First-principles data

Compound & Symmetry & Case & Functional & Remark & Result \\
\hline
PtAl2 & Fm-3m & dissolved Au, rich limits set by the pure elements or spontaneous vacancies, ignoring other compounds & optB86b-vdW on r2SCAN geometries & the same calculation in r2SCAN missed its lab check; this route is in doubt & equilibrium activation energy of diffusion by Al vacancies, from its most stable site (Pt-rich) 1.82 eV; equilibrium activation energy of diffusion by Al vacancies, from its most stable site (Al-rich) 5.87 eV \\
tetragonal niobium trialuminide & I4/mmm, tetragonal & zirconium impurity atoms dissolved, chemical potentials bounded by the elemental phases or spontaneous vacancy formation, competing compounds not considered & PBEsol on r2SCAN geometries & the same calculation in r2SCAN missed its lab check & equilibrium activation energy of diffusion by Al vacancies, from its most stable site (Nb-rich) 3.24 eV; equilibrium activation energy of diffusion by Al vacancies, from its most stable site (Al-rich) 6.07 eV \\
tetragonal copper dialuminide & I4/mcm, tetragonal & calcium impurity atoms dissolved, chemical potentials bounded by the elemental phases or spontaneous vacancy formation, competing compounds not considered & optB86b-vdW on r2SCAN geometries & the same calculation in r2SCAN missed its lab check; this route is in doubt & equilibrium activation energy of diffusion by Al vacancies, from its most stable site (Cu-rich) 1.59 eV; equilibrium activation energy of diffusion by Al vacancies, from its most stable site (Al-rich) 1.83 eV \\
cubic ScAl & Pm-3m, cubic & iridium impurity atoms dissolved, chemical potentials bounded by the elemental phases or spontaneous vacancy formation, competing compounds not considered & optB86b-vdW on r2SCAN geometries & the same calculation in r2SCAN missed its lab check; this route is in doubt & equilibrium activation energy of diffusion by Al vacancies, from its most stable site (Sc-rich) 2.82 eV; equilibrium activation energy of diffusion by Al vacancies, from its most stable site (Al-rich) 3.77 eV \\
cubic ruthenium monoaluminide & Pm-3m, cubic & osmium impurity atoms dissolved, chemical potentials bounded by the elemental phases or spontaneous vacancy formation, competing compounds not considered & RPBE on r2SCAN geometries & the same calculation in r2SCAN missed its lab check; this route is in doubt & equilibrium activation energy of diffusion by Al vacancies, from its most stable site (Ru-rich) 5.88 eV; equilibrium activation energy of diffusion by Al vacancies, from its most stable site (Al-rich) 9.69 eV \\
AuAl2 & Fm-3m & dissolved Pd, rich limits set by the pure elements or spontaneous vacancies, ignoring other compounds & RPBE on r2SCAN geometries & the same calculation in r2SCAN missed its lab check & equilibrium activation energy of diffusion by Al vacancies, from its most stable site (Au-rich) 1.81 eV; equilibrium activation energy of diffusion by Al vacancies, from its most stable site (Al-rich) 4.31 eV \\
TiAl3 & I4/mmm & dissolved Os, rich limits set by the pure elements or spontaneous vacancies, ignoring other compounds & r²SCAN & this method missed its lab check; this route is in doubt & equilibrium activation energy of diffusion by Al vacancies, from its most stable site (Ti-rich) 3.04 eV; equilibrium activation energy of diffusion by Al vacancies, from its most stable site (Al-rich) 5.30 eV \\